Computed values

Crystal  System  Functional  Work function [eV]
TaV4  (110) slab, ~8 Å slab cut parallel to {321} of the cubic parent structure, with Ti occupying the outermost V sites  PBE  3.7